Simulation summary

Ge3Sn2SiN8 (Pm) by PBE+D2 (remark: doubtful: it includes the strain energy of another functional's geometry) => energy relative to the composition-weighted average of Ge3Si3N8 and Ge3Sn3N8 in their Pm forms 14.82 meV/atom
cubic gold (Im-3m, No. 229), (110) slab, 6.9 Å slab by EAM (force field) => surface energy γ 0.95 J/m² [expt.: Au (Fm-3m): mean surface energy = 1.35 J/m² (solid-vapor interface)]
CdTe (C2), Bi substituting for Cd (site 2 of 2), under -1.5% of biaxial strain in the (10-10) plane, 1 in 12 by r²SCAN+rVV10 (remark: doubtful: it includes the strain energy of another functional's geometry) => substitution energy E_sub 1.52 eV
perovskite cesium calcium fluoride, Bi_Ca center, 1-in-7 replacement by DFT-PBEsol => M_tot per cell 1 μ_B, maximum site-projected spin moment 0.377 μ_B
trigonal MgCd2Te3 (P3m1, No. 156), (11-20) slab, 9.3 Å slab by DFT-PBE => electron affinity χ 3.78 eV
trigonal MgHgZnS3 (P3m1, No. 156), (11-20) slab, 7.9 Å slab by DFT-PBEsol => average nearest-neighbor distance ⟨dNN⟩ 2.356 angstrom, separation of the film's two opposite outermost atomic planes 6.791 angstrom, separation of the closest pair of atoms 2.243 angstrom
hexagonal WSeTe (P63mc, No. 186) by rev-vdW-DF2 => volume 22.9 Å3/atom
CaLaCd2, (110) slab, approximately 11 Å thick, with Sc on the outermost Ca sites by DFT-PBEsol => average nearest-neighbor distance ⟨dNN⟩ 3.128 angstrom, out-of-plane distance between the outermost atoms 8.065 angstrom, separation between a replacement atom and the closest atom in the rest of the thin film 2.970 angstrom
orthorhombic MoFeP (Pnma, No. 62), (001) slab, 13.3 Å slab by DFT (LDA) (remark: doubtful: it includes the strain energy of another functional's geometry) => surface energy γ 3.30 J/m²
Mo (Im-3m) by r²SCAN+D3(BJ)-ATM => DOS near EF (about ±0.4 eV) 0.608 states/eV per atom
Sb3GaS4Te2 (Cm) by rev-vdW-DF2 => volume 26.0 Å3/atom
rhombohedral ordered GaP0.25As0.5Sb0.25 (R3m, No. 160) by DFT-PBEsol => formation enthalpy -0.25 eV per atom